First-principles data

Within r2SCAN meta-GGA, Pd4PtCo4 (I4/mmm, #139) is found to have a density of states within about 0.2 eV of the Fermi level of 0.699 states/eV per atom, a spin polarisation near the Fermi level of -47.80 % and a largest spin moment on one atom of 2.095 μB.
Within AM05, SnCa2Ba (Cmcm, #63) (under biaxial strain of +1.6% in the (001) plane) is found to have a density of states within about 0.2 eV of the Fermi level of 0.525 states/eV per atom, an energy relative to the unstrained cell of 2.100 meV/atom and a mean in-plane stress, positive in tension of 0.592 GPa.
Pt4Mo (I4/m, #87) (under biaxial strain of +2.4% in the (001) plane) was studied in TPSS, where its density of states within about 0.2 eV of the Fermi level equals 0.916 states/eV per atom.
TaP (Cmcm) (+2% biaxial strain in the (001) plane) was studied in v2-sregTM, where its density of states within about 0.2 eV of the Fermi level equals 0.387 states/eV per atom and its mean Fermi velocity equals 5.250 10⁵ m/s.
Within HISS, Al2CrNb3B2 (P3m1, #156) is found to have a density of states within about 0.2 eV of the Fermi level of 0.362 states/eV per atom.
Within HISS, Ni3Ru3Co (Imm2, #44) is found to have a density of states within about 0.2 eV of the Fermi level of 0.373 states/eV per atom, a spin polarisation near the Fermi level of -20.16 % and a largest spin moment on one atom of 2.033 μB.
Within r2SCAN meta-GGA, Re8V (I4/mmm, #139) is found to have a density of states within about 0.2 eV of the Fermi level of 0.892 states/eV per atom.
Within DFT (PBEsol), Ti2Rh2MgZn (C2/m) is found to have a density of states within about 0.2 eV of the Fermi level of 0.723 states/eV per atom.
Within DFT (PBEsol), WZr3Ta4 (P4/mmm, #123) is found to have a density of states within about 0.2 eV of the Fermi level of 1.542 states/eV per atom.
Within DFT-LDA, Zn4PdPt5 (P4/mmm, #123) is found to have a density of states within about 0.2 eV of the Fermi level of 0.418 states/eV per atom.
Al5Cu (P-3m1, #164) was studied in MS0, where its density of states within about 0.2 eV of the Fermi level equals 0.403 states/eV per atom.
BiY2O2 (I4/mmm, #139) (P = 7.5 GPa) was studied in DFT-LDA, where its density of states within about 0.2 eV of the Fermi level equals 0.115 states/eV per atom.